Computed values

- Ge1 Hf1 Mg2 O6 in R3, at 4 GPa: optB86b-vdW calculated smallest direct gap 4.751 eV
- tetragonal lead(II) titanate, +1.6% biaxial strain in the (001) plane: GGA-PBE calculated smallest direct gap 1.932 eV
- Li2 Nb1 O6 Ta1 in R-3, -1.2% uniaxial strain along [0001]: HSE06@PBE calculated smallest direct gap 4.917 eV
- Cd1 Mg1 O6 Zn4 in P3m1, -0.8% biaxial strain in the (0001) plane: GGA-PBE calculated smallest direct gap 0.407 eV
- marcasite-type ruthenium diarsenide in Pnnm, +3% biaxial strain in the (001) plane: GGA-PBE calculated smallest direct gap 0.738 eV
- HfZrGe2O8 in C2/m: HSE06@PBE calculated smallest direct gap 3.142 eV
- Hf1 O8 Ti2 Zr1 in P2, +0.5% uniaxial strain along [010]: mBJ calculated smallest direct gap 4.006 eV
- bismuth sulphide (Bi$_{2}$S$_{3}$) in R-3m, -1.5% biaxial strain in the (0001) plane: GW (G0W0@PBE) calculated smallest direct gap 1.188 eV [experiment: Bi2S3 (Pnma): smallest direct gap = 1.7 eV (electrodeposited film)]
- C1 Cl2 P2 Sr2 in C2/m, -1% biaxial strain in the (001) plane: PBE0@PBE calculated smallest direct gap 3.058 eV
- Na2Ba2H3F3 in P-4m2, at 6 GPa: HSE06@PBE calculated smallest direct gap 4.882 eV
- Cl1 F1 Sr1 in P4/nmm, on the lattice of BaFCl: HSE calculated smallest direct gap 6.724 eV
- ordered Sn$_{0.5}$Ge$_{0.5}$C$_{7}$ in P-4m2, +0.5% biaxial strain in the (001) plane: GFN1-xTB (tight binding) calculated smallest direct gap 3.621 eV
- cubic perovskite strontium titanium trioxide: GW (G0W0@LDA) calculated smallest direct gap 3.831 eV [experiment: smallest direct gap = 3.75 eV (cubic perovskite, Γ-Γ)]
- ordered MoSe$_{0.5}$Te$_{1.5}$ in P3m1, +0.75% biaxial strain in the (0001) plane: HSE calculated smallest direct gap 1.139 eV
- SnSi3 in P-4m2: HSE06@PBE calculated smallest direct gap 1.004 eV
- CuAu-ordered Ga$_{0.5}$Al$_{0.5}$N, +3% uniaxial strain along [001]: GW (G0W0@PBE) calculated smallest direct gap 3.945 eV